Simulation summary

## AuInRh2 in P4/mmm, No. 123, Ga dopant on an Au site, 12.5% Ga
r2SCAN meta-GGA results
density of states within about 0.4 eV of the Fermi level: 0.761 states/eV per atom

## BPt2 in P63/mmc, No. 194, Co dopant on a Pt site, 1 in 16
PBEsol+SOC results
density of states within about 0.4 eV of the Fermi level: 0.568 states/eV per atom
largest spin moment on one atom: 1.407 μB
largest orbital moment on one atom, in size: 0.036 μB

## La8Ge5Sn in I-4, Si substituting for Ge (site 1 of 2), 1 in 10
SOGGA results
density of states within about 0.4 eV of the Fermi level: 0.615 states/eV per atom

## MoSi2-type AlAu2 in I4/mmm, No. 139, Pd dopant on an Al site, 1 in 9
DFT (PBEsol) results
density of states within about 0.4 eV of the Fermi level: 0.277 states/eV per atom

## AgAl4Cu2 in R-3m, No. 166, neutral Ag vacancy defect, 28-atom cell
r2SCAN meta-GGA results
density of states within about 0.4 eV of the Fermi level: 0.273 states/eV per atom

## Co2GeNSr in Cmcm, No. 63, neutral Co vacancy defect, 30-atom cell
WC results
density of states within about 0.4 eV of the Fermi level: 0.636 states/eV per atom
spin polarisation near the Fermi level: 1.54 %
net spin moment of the cell: 1.214 μB
largest spin moment on one atom: 0.833 μB

## MoO9TiW in P4mm, No. 99
HSE06 hybrid DFT results
density of states within about 0.4 eV of the Fermi level: 0.148 states/eV per atom
spin polarisation near the Fermi level: -92.91 %
largest spin moment on one atom: 0.678 μB

## HfS8SnTi2 in C2/m, No. 12, Sb dopant on a S site (next to 1 Hf and 2 Ti), 1 in 32
r2SCAN meta-GGA results
density of states within about 0.4 eV of the Fermi level: 0.291 states/eV per atom

## La2Te5 in Cmcm, No. 63, neutral native La interstitial, 28-atom cell
optB88-vdW results
remark: doubtful: the cell, or its vacuum, may be too small for this result
density of states within about 0.4 eV of the Fermi level: 0.294 states/eV per atom

## TaNbCo in Fmmm, Ir substituting for Co, 1 in 12
DFT-LDA results
density of states within about 0.4 eV of the Fermi level: 0.982 states/eV per atom

## AlB10Ta4 in P6/mmm, No. 191
DFT-LDA results
density of states within about 0.4 eV of the Fermi level: 0.258 states/eV per atom

## Fe2Pd5Pt5 in C2/m, No. 12, neutral Pt antisite on the Pd site (next to 2 Fe, 5 Pd and 5 Pt), 36-atom cell
DFT (PBEsol) results
density of states within about 0.4 eV of the Fermi level: 0.981 states/eV per atom
spin polarisation near the Fermi level: -9.64 %
net spin moment of the cell: 26.32 μB
largest spin moment on one atom: 3.238 μB

## Ag3GeS4 in I-42m, No. 121, neutral Ge vacancy defect, 32-atom cell
r²SCAN+SOC results
density of states within about 0.4 eV of the Fermi level: 0.622 states/eV per atom

## ZrNiBi in F-43m, Pt substituting for Ni, 1 in 8
HSE06 hybrid DFT results
density of states within about 0.4 eV of the Fermi level: 0.440 states/eV per atom

## ordered Ta0.5Nb0.5C in P-1, No. 2
HSEsol results
density of states within about 0.4 eV of the Fermi level: 0.285 states/eV per atom

## CuIn6NiPd4 in I4/mmm, No. 139
r²SCAN-L results
density of states within about 0.4 eV of the Fermi level: 0.303 states/eV per atom

## Ir3Ni in P4/mmm, No. 123, Pd dopant on a Ni site, 1 in 8
HSE12 results
density of states within about 0.4 eV of the Fermi level: 0.591 states/eV per atom

## LaNi4Sc in F-43m, No. 216, Ta dopant on a Sc site, 1 in 4
HSEsol results
density of states within about 0.4 eV of the Fermi level: 0.527 states/eV per atom

## Ba3NiO9Ru2 in P-3m1, No. 164
r2SCAN meta-GGA results
remark: not the ground state
density of states within about 0.4 eV of the Fermi level: 0.077 states/eV per atom
spin polarisation near the Fermi level: 19.89 %
largest spin moment on one atom: 1.984 μB

## Ru4Rh5 in I4/mmm, Pd substituting for Rh (next to 8 Rh and 4 Ru), 1 in 15
DFT (PBEsol) results
density of states within about 0.4 eV of the Fermi level: 0.985 states/eV per atom

## Al3Sc2Zn in Pmm2, No. 25
TM results
remark: doubtful
density of states within about 0.4 eV of the Fermi level: 0.521 states/eV per atom

## GeS in Amm2, No. 38, Sn dopant on a Ge site (4-fold site), 1 in 12
HISS results
density of states within about 0.4 eV of the Fermi level: 0.029 states/eV per atom

## HfSe6TaTi in P3m1, No. 156, neutral Se vacancy defect (site 3 of 6), 36-atom cell
HSE06+D3(BJ) results
density of states within about 0.4 eV of the Fermi level: 0.283 states/eV per atom

## Si2TaZr3 in Fmm2, No. 42, neutral Si vacancy defect, 36-atom cell
SCAN+rVV10 results
density of states within about 0.4 eV of the Fermi level: 0.517 states/eV per atom

## Hf2IrMn in Fm-3m, No. 225, neutral Mn vacancy defect, 32-atom cell
MS-B86bl results
density of states within about 0.4 eV of the Fermi level: 0.276 states/eV per atom

## AlCu2Hf in P63/mmc, No. 194, Ge dopant on an Al site, 1 in 8
r2SCAN meta-GGA results
density of states within about 0.4 eV of the Fermi level: 0.324 states/eV per atom

## Pt3S2Se3Te in P3m1, No. 156, neutral Pt vacancy defect (next to 3 Se and 3 Te), 36-atom cell
DFT (PBEsol) results
density of states within about 0.4 eV of the Fermi level: 0.289 states/eV per atom

## BaGe2Sn2 in I4/mmm, No. 139, neutral Ge antisite on the Sn site, 25-atom cell
DFT (PBEsol) results
density of states within about 0.4 eV of the Fermi level: 0.395 states/eV per atom

## Zr3SnTe8 in P63mc
HSEsol results
density of states within about 0.4 eV of the Fermi level: 0.296 states/eV per atom

## SrRh6Ge3Si in P-6m2
HSE06 hybrid DFT results
density of states within about 0.4 eV of the Fermi level: 0.288 states/eV per atom

## SrNi2Si2 in I4/mmm, neutral Si-on-Ni antisite, 25-atom cell
r²SCAN+rVV10 results
density of states within about 0.4 eV of the Fermi level: 0.500 states/eV per atom

## LaNa2O6Ru in I4/mmm, No. 139
r2SCAN meta-GGA results
density of states within about 0.4 eV of the Fermi level: 0.440 states/eV per atom